Calculated properties

According to RPBE//rev-vdW-DF2, atomic H adsorbate on Si-terminated Mo3Si(110) with a preadsorbed H density of 17.7 per nm² (surface cell area 1.35 nm²) (remark: the same calculation in rev-vdW-DF2 missed its lab check on clean surfaces; the layer rearranges into a higher form than its reference, and a lower one may exist; an adsorbed state may be short-lived; the search may have missed a lower arrangement of the layer) has an E_f [reference species: H2(g)] of 0.11 eV and an adsorption energy difference from the bare surface (positive if weaker) of 0.05 eV.
At the rev-vdW-DF2 level, SiH2I2 adsorbed on the Si-precovered (13.7 nm⁻²), Co/Si-terminated (100) surface of CoSi (surface cell area 1.17 nm²) (remark: this method missed its lab check on clean surfaces) shows a ΔE_ads (negative for stable adsorption) of -0.62 eV.
At the HSE06 level, a complex of a P-on-Si substitution and a vacant Si site in α-quartz SiO2 (total magnetic moment 1 μB for q = -2 and 0 μB for q = -3, metastable configuration at q = -3) (remark: one charge is never the lowest (negative U); an unsure charge correction; such values missed their lab check) shows a Franck–Condon relaxation energy in charge state -2 after a vertical transition from charge state -3 of 1.33 eV and a Franck–Condon relaxation energy in charge state -3 after a vertical transition from charge state -2 of 2.13 eV.
At the ωB97M-V//ωB97X-D3(BJ) level, the gas-phase reaction HfCp2Cl2 + cyclo[OSiH2OSiH2] → Hf(OSiH2OSiH2(cyclo[CHCHCHCHCH]))CpCl2 (second reactant: a molecular model of a siloxane ring of two Si; surface modeled: silica) shows a κ_Eck at 100 °C for the highest-lying TS of 1, a κ_Eck at 200 °C for the highest-lying TS of 1, a κ_Eck at 300 °C for the highest-lying TS of 1 and a κ_Eck at 400 °C for the highest-lying TS of 1.
At the r²SCAN on r²SCAN+rVV10 geometries level, a surface Pt atom (bonded to 9 Pt, and to O of the adsorbate; 0.1 Å above the adsorbate-free surface's top heavy atom) beside intact adsorbed acetic acid on clean Pt(111) (areal coverage of 0.94 per square nanometer) shows a net Bader charge of the platinum atom in the ground state of 0.14 e and a Bader charge on core-ionised Pt, counting the hole's positive charge of 0.16 e.
According to HSE06 on r²SCAN+rVV10 geometries, La in place of Hf at the 180° domain wall on (010) in polar orthorhombic (Pca21) HfO2 (with the tetragonal pattern reversed and the polar layers in register, which is locally Pbca, at -2% biaxial strain across the polar axis, charge -1, defect at (0, 0, 0) of the non-polar parent's cell, one defect per 52 Å² of wall, wall moving with oxygen crossing the cation plane) (remark: not checked against measurements) has a domain-wall propagation barrier in the absence of the defect, at equal wall area of 0.831 eV.
According to HSE06, N at an interstitial site in ZrHfO4 [Pc] (total magnetic moment 1 μB for q = +4 and 0 μB for q = +3, metastable configuration at q = +3) (remark: one charge is never the lowest (negative U); an unsure charge correction; the host itself traps this carrier about as well) has an ε(4+/3+) − Ev of 0.62 eV and an Ec − ε(4+/3+) of 4.99 eV.
At the LDA on PBEsol geometries level, randomly distributed Ga_Rh substitutional defects in cubic Rh [Fm-3m] (defect-to-lattice-site ratio 12.0:100) shows a DOS at EF of 1.2 states/(eV atom).
According to ωB97X-V, the transition state of the gas-phase reaction MoO2Br2 + Si(OH)3(Si(OH)3) → MoO2(Si(OH)3)Br + SiBr(OH)3 (singlet path; second reactant: a molecular model of an oxygen vacancy, which is an Si-Si bond; surface modeled: silica) (remark: another of the model's groups binds in the highest saddle, which may lie too low) has a r_Mo–Br (breaking bond) of 2.74 Å, a Mayer bond order (MBO) of the Mo–Br bond being broken of 0.61, a breaking-bond distance r(Si–Si) of 2.84 Å, a Mayer bond order (MBO) of the Si–Si bond being broken of 0.28, a r(Mo–Si) for the bond being formed of 2.66 Å and a MBO(Mo···Si) for the bond being formed of 0.53.
At the DD-PBE0 on HSE06 geometries level, a complex of a Nb-on-Sn substitution and a Zn-on-Sn substitution in rutile SnO2 (charge 0, spin 1/2, about Cs symmetry, nucleus: Sn with 6 O at 2.05 to 2.07 Å, 4.8 Å from the atom with the most spin, mean of 2 alike) shows a site spin magnetisation (Voronoi-cell integration) of 0.000 electrons.
At the r²SCAN+rVV10 level, the etch step (*Si)(*SiF)2SiF + HCl(g) → (*Si)(*SiF)SiClF + *SiHF (HCl breaking the Si-Si chain bond) on F-terminated Si(110) (one F per surface Si atom) (1.25 nm² surface cell) (remark: not checked against measurements) shows an E_ads = E(surface + reactant) − E(surface) − E(reactant) of -0.24 eV and a reaction energy ΔEr (product relative to isolated reactants) of 0.09 eV.
At the HSE06 on r²SCAN geometries level, an H atom (neighbours Zn at 1.58 Å (which has 3 O), Ga at 1.76 Å (4 O); nearest O at 2.35 and 2.44 Å) at an O vacancy with one H 3.7 Å away (charge -1; as H on metal; the missing O was bonded to 1 In, 1 Ga and 2 Zn; the metals nearest to the vacant site are Zn at 1.6 Å, In at 2.0 Å, In at 2.2 Å, Zn at 2.3 Å and Ga at 3.0 Å) in amorphous In-Ga-Zn oxide (In:Ga:Zn = 4:2:3) (remark: such values missed their lab check, which had only other elements; a learned potential made the glass; it may ionize in a larger cell; metals trap two of the electrons, and in HSE06 such forms are almost never as stable as charge +1) shows a ²H QCC (C_Q) of 0.091 MHz and an EFG asymmetry parameter η of 0.21.
According to PBEsol on HSE06 geometries, Pd on Si's site in β-Si3N4 [P63/m] (charge -1, spin 3/2, about Cs symmetry, nucleus: N with 3 Si at 1.75 Å, 2.94 Å from the atom with the most spin) (remark: the ground state is unsure) has an isotropic hyperfine parameter A_iso of ¹⁴N of 2.06 MHz, a dipolar hyperfine coupling T of ¹⁴N (A∥ = A_iso + 2T) of 0.84 MHz, a ¹⁴N nuclear quadrupole coupling constant of -1.98 MHz and a site spin magnetisation (Voronoi-cell integration) of 0.047 electrons.
According to r²SCAN+rVV10, a freestanding (010)-oriented brookite (Pbca) TiO2 film 6 cation layers thick (planes indexed using lattice constants 9.2, 5.4, 5.1 Å, after adsorption of 2 H2O on each face of the 47 Å² cell) (remark: the same calculation in HSE06 missed its lab check; sensitive to the arrangement of H; the k-mesh can miss a band edge) has an ionisation energy I from bulk Ev (mean of top and bottom faces) of 7.11 eV.
At the HSE06 level, a complex of a C-on-O substitution and a vacant O site in α-Al2O3 [R-3c] (total magnetic moment 0 μB for q = +2 and 1 μB for q = +1, metastable configuration at q = +2) (remark: a lower electronic state was found; the carrier changes its orbital on the way; one vibration describes it poorly; such barriers missed their lab check, and real ones can be far lower) shows a classical hole capture barrier at charge +1 from the configuration coordinate diagram of 0.70 eV.
At the r²SCAN+rVV10 with HSE06 band edges level, Ar at an interstitial site in wurtzite CdSe [P63mc] (atoms exchanged with reservoirs of the pure elements) (remark: a lower state may be missing; not checked against measurements) shows a formation energy with the Fermi level at midgap of 1.66 eV and a stable charge state q at midgap EF of 0.00 e.
At the r²SCAN molecular dynamics level, one impact of a neutral 25 eV Xe atom on monolayer of WSe2 (incident along the normal, on a line that passes 0.51 Å from Se at the top and 1.48 Å from W 1.7 Å below the top, slab at 0 K, depths below the host's highest atom, negative above it) (remark: one trajectory, not a mean) shows an instantaneous slab kinetic energy (t = 1.3 fs) of 0.00 eV, an instantaneous slab kinetic energy (t = 11.6 fs) of 0.00 eV, an instantaneous slab kinetic energy (t = 22.3 fs) of 0.01 eV, an instantaneous slab kinetic energy (t = 33.4 fs) of 0.18 eV, an instantaneous slab kinetic energy (t = 46.1 fs) of 3.48 eV and an instantaneous slab kinetic energy (t = 49.3 fs) of 5.51 eV.
According to DLPNO-CCSD(T)/CBS//B3LYP-D4 plus ωB97M-V/SMD solvation, hydrolytic cleavage of the silicon–oxygen bond of the SiO2 model compound SiF3-OSiH3 by H2O in an aqueous medium (1 additional explicit water molecule(s), neat water, associative pathway) (remark: this method missed its lab check; no saddle was found, so a constrained structure stands in for it) has a free energy of the Si–O bond-forming transition state TS1 relative to the isolated reactants at 25 °C of 22.5 kJ mol⁻¹.
According to LAK with a full core hole on r²SCAN geometries, an O atom (neighbours In at 2.12 Å (which has 6 O), In at 2.15 Å (5 O), In at 2.18 Å (6 O)) in amorphous ternary oxide containing indium and zinc in a mole ratio of 5 to 1 (defect-free quenched configuration #1, spectral broadening 1 eV, measured ZnO peak used as the energy calibration standard) (remark: not checked against measurements; a learned potential made the glass) has a maximum cross-section σ_max of the 1st of 2 O K-edge absorption peaks of 1.08 Mb and a maximum cross-section σ_max of O K-edge absorption peak 2 of 2 of 0.66 Mb.
At the r2SCAN level, an O atom (bonded to 1 In and 3 Zn; 3.92 Å from the defect) at an O vacancy holding two H (charge 0; as two H on metals; the missing O was bonded to 1 In and 2 Zn; nearest metals Zn at 1.9 Å, In at 2.1 Å, Zn at 2.1 Å, Zn at 2.8 Å and Zn at 3.0 Å) in amorphous In-Ga-Zn-O (In:Ga:Zn = 5:1:6) (remark: such values missed their lab check; a learned potential made the glass; includes a lasting rearrangement of the glass) shows a C_Q (e²qQ/h) of ¹⁷O of -1.98 MHz and an EFG asymmetry parameter η of 0.75.
At the rev-vdW-DF2 level, CoCl2* → CoCl* + Cl* on CoSi2(111), Si-terminated, 3.6 N(CH3)2 nm⁻² precoverage (surface cell area 1.12 nm²) (remark: this method missed its lab check on clean surfaces' barriers; the layer rearranges into a higher form than its reference, and a lower one may exist) shows a forward activation barrier from the adsorbed reactant of 0.41 eV, a reverse reaction barrier with respect to separately adsorbed products of 1.00 eV, a transition-state level on the energy profile, with the gas-phase reactant as zero of -3.02 eV and an ETS(covered) − ETS(clean), both relative to the gas phase of 0.30 eV.
At the HISS level, Ni on Si's site near the interface of pseudomorphic Si0.75Ge0.25 on Si(001) (1.9 Å into the Si from interface 1, at a site bonded to 4 Si, Fermi level at the VBM of Si0.75Ge0.25, against fcc Ni and Si) (remark: one site in one model; a hybrid's energy for a metal is a doubtful reference; not checked against measurements) shows a formation energy of the defect with charge q = +2 of 2.89 eV, a formation energy of the defect with charge q = +1 of 2.53 eV, a formation energy of the defect with charge q = 0 of 2.42 eV, a formation energy of the defect with charge q = -1 of 2.88 eV and a formation energy of the defect with charge q = -2 of 3.75 eV.
According to r2SCAN, an O atom (neighbours Ga at 1.84 Å (which has 3 O), Ga at 1.85 Å (4 O), Zn at 2.13 Å (4 O); 3.4 Å from the defect) at an O vacancy holding one H (charge 0; as H on metal; the missing O was bonded to 2 Ga and 1 Zn; nearest metals Zn at 1.6 Å, Ga at 1.9 Å, Ga at 2.7 Å, Zn at 2.8 Å and Zn at 3.6 Å) in a-InGaZnO4 at a low density of 5.24 g/cm³ (remark: a learned potential made the glass; this form is never the stable one in HSE06) has an atomic s spin population ρs in the PAW sphere of 0.005 electrons and a p-electron spin moment of the atom within its PAW sphere of 0.055 electrons.
At the r²SCAN+rVV10 on rescaled r²SCAN geometries level, the bound vacancy–iodine pair in cubic Mo [Im-3m] (remark: not checked against measurements; the small cell strains the interstitial, raising its energy) shows a log10 of the vacancy concentration per host atom required to trap 50% of the I at 100 °C of -145.9, a log10 of the vacancy concentration per host atom required to trap 50% of the I at 400 °C of -80.6 and a log10 of the vacancy concentration per host atom required to trap 50% of the I at 800 °C of -50.3.